DFT results

With ωB97M-V//r²SCAN+rVV10, we obtain for the reaction RuCpEt(CO)2 → Ru(C5H5)Et(CO)* + CO (RuCpEt(CO)2 = dicarbonyl(cyclopentadienyl)(ethyl)ruthenium) at a full inhibitor layer of (dimethylamino)trimethylsilane (bound by SiMe3(NMe2) + H* → SiC3H9* + C2H7N; 2.8 per nm²), less one molecule per cell, on amorphous SiO$_2$ film surface with an areal OH density of 4.1/nm² (1.45 nm² supercell) (remark: not checked against measurements; one patch of a glass that a learned potential made; the slab has a lower form) a transition-state energy (relative to the separated reactants) of 1.41 eV, an activation barrier (from the adsorbed state) of 2.18 eV, a shift of the transition-state energy by the inhibitor (inhibited less uninhibited surface, each at its best site) of 0.30 eV, a reaction energy (from the separated reactants to the adsorbed products) of 0.88 eV and a reaction energy (from the separated reactants to the separated products) of 1.14 eV.
Calculations on the reaction [CH3O3S]* + MoO2Cl2 → Cl* + [CH3O3S]MoO2Cl at a full inhibitor layer of methanesulfonic acid (bound by MeSO3H + OH* → CH3SO3* + H2O; 3.6 per nm²), less one molecule per cell, on amorphous Al$_2$O$_3$ film surface with an areal OH density of 7.2/nm² (1.11 nm² supercell) with HSE06-D3(BJ)//r²SCAN+rVV10 (remark: not checked against measurements; one patch of a glass that a learned potential made; the slab has a lower form) yield a transition-state energy (relative to the separated reactants) of 0.44 eV, an activation barrier (from the adsorbed state) of 1.80 eV, a reaction energy (from the separated reactants to the adsorbed products) of -0.84 eV and a reaction energy (from the separated reactants to the separated products) of 0.85 eV.
With HSE06-D3(BJ)//r²SCAN+rVV10, we obtain for the reaction [C4H9S]* + HfCl4 → Cl* + [C4H9S]HfCl3 at a full inhibitor layer of butanethiol (bound by BuSH + OH* → C4H9S* + H2O; 3.3 per nm²), less one molecule per cell, on amorphous HfO$_2$ film surface with an areal OH density of 6.7/nm² (1.19 nm² supercell) (remark: not checked against measurements; from a constrained structure, not a true saddle; one patch of a glass that a learned potential made; the constraint may raise the top) a transition-state energy (relative to the separated reactants) of -1.21 eV and an activation barrier (from the adsorbed state) of 0.71 eV.
With optB88-vdW//r²SCAN+rVV10, we obtain for the reaction AlMe2(OiPr) → AlC4H10O* + CH3* (AlMe2(OiPr) = isopropoxodimethylaluminium) at a full inhibitor layer of (dimethylamino)trimethylsilane (bound by SiMe3(NMe2) → SiC5H14N* + ½ H2; 2.0 per nm²) on bare W(110) surface (1.48 nm² supercell) (remark: not checked against measurements; from a constrained structure, not a true saddle; the top may be a constrained point on the way into the layer) a transition-state energy (relative to the separated reactants) of 0.40 eV and a shift of the transition-state energy by the inhibitor (inhibited less uninhibited surface, each at its best site) of 2.94 eV.
With optB88-vdW//r²SCAN+rVV10, we obtain for the reaction Ru(tmm)(CO)3 → Ru(tmm)(CO)2* + CO* (Ru(tmm)(CO)3 = tricarbonyl(trimethylenemethane)ruthenium) at a full inhibitor layer of aniline (bound by aniline → C6H6N* + ½ H2; 2.6 per nm²), less one molecule per cell, on bare Mo(110) surface (1.54 nm² supercell) (remark: not checked against measurements; from a constrained structure, not a true saddle) a transition-state energy (relative to the separated reactants) of -3.00 eV, an activation barrier (from the adsorbed state) of 1.55 eV and a shift of the transition-state energy by the inhibitor (inhibited less uninhibited surface, each at its best site) of 1.50 eV.
With r²SCAN+rVV10, we obtain for the reaction [C6H17N2Si]* + HfCl4 → Cl* + [C6H17N2Si]HfCl3* at a full inhibitor layer of bis(dimethylamino)dimethylsilane (bound by SiMe2(NMe2)2 → SiC6H17N2* + ½ H2; 1.9 per nm²) on bare Ru(0001) surface (1.57 nm² supercell) (remark: not checked against measurements; from a constrained structure, not a true saddle; the constraint may raise the top) a transition-state energy (relative to the separated reactants) of 0.24 eV and an activation barrier (from the adsorbed state) of 1.10 eV.
With r²SCAN+rVV10, we obtain for the reaction Ru(EtCp)2 → C14H17Ru* + H* (by C-H scission, on the surface's metal atoms; Ru(EtCp)2 = bis(ethylcyclopentadienyl)ruthenium) at a full inhibitor layer of 1,2,4-triazole (bound by triazole → C2H2N3* + ½ H2; 5.6 per nm²) on clean (100)-oriented TiN surface (1.78 nm² supercell) (remark: not checked against measurements; from a constrained structure, not a true saddle) a transition-state energy (relative to the separated reactants) of 2.79 eV, an activation barrier (from the adsorbed state) of 3.80 eV and a shift of the transition-state energy by the inhibitor (inhibited less uninhibited surface, each at its best site) of 2.47 eV.
Calculations on the reaction Si-N + H2S → Si-SH + H-N of one molecule with one Si-N bond in Si$_3$N$_4$ glass (mean value for 3 representative bonds) with r²SCAN+rVV10 (remark: barely checked against measurements; a learned potential made the glass; probably about 0.2 eV too low, to judge by coupled cluster on molecules; many such bonds gave no path; at some sites the attacked bond doesn't fully break; at some sites the search may have missed a lower form; at some sites a higher saddle may lie on the way) yield a transition-state energy (relative to the free gas and the empty glass) of 4.72 eV.
Calculations on the reaction [C4H9O3P]H* + Ru(EtCp)2 → [C4H9O3P]Ru(EtCp)* + EtCpH (Ru(EtCp)2 = bis(ethylcyclopentadienyl)ruthenium) at a full inhibitor layer of butylphosphonic acid (bound by BuPO3H2 + OH* → PC4H10O3* + H2O; 4.7 per nm²), less one molecule per cell, on amorphous Ta$_2$O$_5$ film surface with an areal OH density of 4.7/nm² (1.27 nm² supercell) with rev-vdW-DF2//r²SCAN+rVV10 (remark: not checked against measurements; from a constrained structure, not a true saddle; one patch of a glass that a learned potential made; the reference layer relaxed to a lower form; the slab has a lower form) yield a transition-state energy (relative to the separated reactants) of 0.38 eV and an activation barrier (from the adsorbed state) of 1.07 eV.
Calculations on the reaction HfCl4 → HfCl3* + Cl* at a full inhibitor layer of diethyl sulfide (bound by Et2S → C4H9S* + ½ H2; 2.7 per nm²), less one molecule per cell, on bare Cu(111) surface (1.48 nm² supercell) with optB88-vdW//r²SCAN+rVV10 (remark: not checked against measurements; the inhibitors move aside, over an unknown barrier) yield a transition-state energy (relative to the separated reactants) of -0.97 eV, an activation barrier (from the adsorbed state) of 0.26 eV, a shift of the transition-state energy by the inhibitor (inhibited less uninhibited surface, each at its best site) of -0.27 eV and a reaction energy (from the separated reactants to the adsorbed products) of -1.03 eV.